Calculations on TaRhGe (space group No. 62) with r2SCAN yield an average Bader charge of Ta of 1.32 e, an average Bader charge of Rh of -0.84 e and an average Bader charge of Ge of -0.47 e.
Calculations on NiRhPt (space group No. 63) with r2SCAN yield an average Bader charge of Ni of 0.36 e, an average Bader charge of Rh of 0.05 e and an average Bader charge of Pt of -0.40 e.
Calculations on CuAuGa2 (space group No. 44) with r2SCAN yield an average Bader charge of Cu of -0.07 e, an average Bader charge of Au of -0.71 e and an average Bader charge of Ga of 0.39 e.
Calculations on ordered Hf0.5Zr0.5O2 (space group No. 109) with r2SCAN yield an average Bader charge of Hf of 2.74 e, an average Bader charge of Zr of 2.70 e and an average Bader charge of O of -1.36 e.
Calculations on Ti5TaPt2 (space group No. 115) with r2SCAN yield an average Bader charge of Ti of 1.02 e, an average Bader charge of Ta of 0.22 e and an average Bader charge of Pt of -2.66 e.
Calculations on CdGe2O5 (space group No. 2) with r2SCAN yield an average Bader charge of Cd of 1.40 e, an average Bader charge of Ge of 2.53 e and an average Bader charge of O of -1.29 e.
With r2SCAN, we obtain for K3TmSb2O6 (space group No. 164) an average Bader charge of K of 0.83 e, an average Bader charge of Tm of 2.25 e, an average Bader charge of Sb of 1.73 e and an average Bader charge of O of -1.37 e.
Calculations on Ga27As25N2 (space group P1) with r2SCAN yield an average Bader charge of Ga of 0.82 e, an average Bader charge of As of -0.77 e and an average Bader charge of N of -1.50 e.
With r2SCAN, we obtain for Mn2ZrAl (space group No. 225) an average Bader charge of Mn of -0.53 e, an average Bader charge of Zr of 0.94 e and an average Bader charge of Al of 0.13 e.
With r2SCAN, we obtain for K2ScCrS4 (space group No. 10) an average Bader charge of K of 0.79 e, an average Bader charge of Sc of 1.89 e, an average Bader charge of Cr of 1.44 e and an average Bader charge of S of -1.23 e.
Calculations on CrRhPt (space group C2/m) with r2SCAN yield an average Bader charge of Cr of 0.97 e, an average Bader charge of Rh of -0.34 e and an average Bader charge of Pt of -0.63 e.
With r2SCAN+U, we obtain for NaNiFeF6 (space group No. 163) an average Bader charge of Na of 0.92 e, an average Bader charge of Ni of 1.49 e, an average Bader charge of Fe of 2.14 e and an average Bader charge of F of -0.76 e.
Calculations on Sr2MgMoN4 (space group No. 59) with r2SCAN yield an average Bader charge of Sr of 1.50 e, an average Bader charge of Mg of 1.69 e, an average Bader charge of Mo of 2.13 e and an average Bader charge of N of -1.71 e.
With r2SCAN, we obtain for Cs2PtHg (space group P-3m1) an average Bader charge of Cs of 0.67 e, an average Bader charge of Pt of -1.02 e and an average Bader charge of Hg of -0.33 e.
With r2SCAN, we obtain for ZrPd6Au5 (space group Cmmm) an average Bader charge of Zr of 1.88 e, an average Bader charge of Pd of -0.12 e and an average Bader charge of Au of -0.23 e.
With r2SCAN+rVV10, we obtain for C5H5CuIN3O (space group No. 15) an average Bader charge of Cu of 0.46 e, an average Bader charge of C of 0.75 e, an average Bader charge of O of -1.25 e, an average Bader charge of N of -1.31 e, an average Bader charge of H of 0.27 e and an average Bader charge of I of -0.42 e.